Computed values

Formula; System; Functional; Remark; Reaction energy of filling the O vacancy (negative if favourable) (from ½F2, charge 0 when empty and +1 when filled, Fermi level at the conduction band minimum) [eV]; Reaction energy of filling the O vacancy (negative if favourable) (from ½F2, charge +2 when empty and +1 when filled, Fermi level at the conduction band minimum) [eV]
low-density amorphous InGaZnO4 (5.24 g/cm³) with one O atom replaced by F; at an O site with original bond lengths of 1.84 and 1.84 Å (Ga–O) and 2.04 Å (Zn–O); r²SCAN; "a learned potential made the glass; not checked against measurements; one site in one model"; -4.07; -4.75